First-principles data

Compound & Symmetry & Case & Theory & Remark & Result \\
\hline
CoNiAl2 intermetallic & P4/mmm, #123 & (110) slab, 4.1 Å film & PBE & - & mean distance to the closest neighbouring atom 2.479 Å; vertical distance between the film's topmost and bottommost nuclei 2.195 Å; min. internuclear distance 2.476 Å \\
strontium hafnium ruthenium oxide Sr2HfRuO6 & I4/m, #87 & (100) slab, 11.2 Å film & PW91 & doubtful: it includes the strain energy of another functional's geometry & surface energy 1.30 J/m² \\
Tl2Al2SSe3 & P3m1, #156 & - & PBE+D3(BJ) & - & a 3.865 Å; lattice parameter c 16.50 Å; theoretical density 5.691 g/cc; mean distance to the closest neighbouring atom 2.557 Å; mean separation ⟨d⟩ between aluminum and its 4 closest neighbors 2.527 Å \\
Hf3S4Se2 & P-3m1, #164 & As_Se, 1 in 8 & MACE-MPA-0+D3(BJ) (machine-learned potential) & - & ΔE_sub 2.08 eV \\
YZnPO & R-3m, #166 & (11-20) slab, 7.7 Å film & PBEsol & - & mean distance to the closest neighbouring atom 2.252 Å; vertical distance between the film's topmost and bottommost nuclei 6.246 Å; min. internuclear distance 2.148 Å \\
Si2N2O & Cmc21, #36 & neutral V_O, 40-atom cell & rev-vdW-DF2 & - & calculated maximum gap around the Fermi energy 4.385 eV; calculated E_gap (HOMO-LUMO) 4.385 eV \\
NbW3SSe7 & P3m1, #156 & neutral V_Se (site 6 of 7), 36-atom cell & LDA & - & average DOS within approximately ±0.4 eV of the Fermi level 0.237 states/eV per atom \\
HfZrSi2O8 & I-4 & neutral O vacancy (site 1 of 2), 24-atom cell, from the pure elements & MACE-MPA-0 (machine-learned potential) & - & formation enthalpy 5.79 eV \\